interstitial C at the coincidence interface of NiAl(110) with Si-terminated 3C-SiC(111), solute coverage 1 atom per 1.16 nm², 10:14 coincidence cell, 10.9° rotation, SiC strained 1.4% and -0.6% by RPBE (remark: not checked against measurements; an idealized interface, with no sites tried inside the SiC) => ground-state-site segregation energy from an interstitial site in bulk NiAl (negative if energetically favourable) -1.96 eV
Σ3 [1-10](112) symmetric tilt grain boundary in NiAl of CsCl type, doped with C on an interstitial site, 1 solute atom per 0.80 nm² by DFT (PBEsol) (remark: not checked against measurements) => ground-state-site segregation energy from an interstitial site in bulk NiAl (negative if energetically favourable) -1.16 eV
interstitial O at the coincidence interface of NiAl(110) with O-terminated α-quartz SiO2(0001), solute coverage 1 atom per 1.74 nm², 15:8 coincidence cell, 30° rotation, SiO2 strained 2.9% and 0.8% by RPBE (remark: not checked against measurements; an idealized interface, with no sites tried inside the SiO2; the partner has distorted) => ground-state-site segregation energy from an interstitial site in bulk NiAl (negative if energetically favourable) -2.94 eV